Task: estimate the r2SCAN result for Sr on Hf's site next to interstitial F in monoclinic HfO2 (P21/c) (charge -3).
Answer: Bader charge on a single O atom at 3.6 Å from the defect centre -1.35 e, Bader charge on a single O atom at 3.7 Å from the defect centre -1.35 e and Bader charge on a single O atom at 4.0 Å from the defect centre -1.27 e